Calculations on VPd3 (P63/mmc) with DFT (PBEsol) yield a formation energy of -0.27 eV/atom.

With DFT (PBEsol), we obtain for hexagonal KCdCO3H (No. 187) a volume per atom of 13.2 Å3/atom.

With DFT (PBEsol), we obtain for B4P3As (Amm2) (on the lattice of B4P3Sb) a calculated Eg of 1.07 eV.

Calculations on 21R-SiC (No. 160) with r2SCAN meta-GGA yield an a of 3.078 Å, a unit cell dimension c of 52.85 Å, a crystallographic density Dx of 3.224 g/cm^3, a mean nearest-neighbor separation of 1.885 Å, a shortest C nearest-neighbour distance of 1.884 Å and a longest C bond length in the first coordination shell of 1.893 Å. When it is measured, a = 3.079, c = 52.89 Å (21R). When SiC (α (hexagonal), P63mc) is measured, the density is 3.217 g/cm³.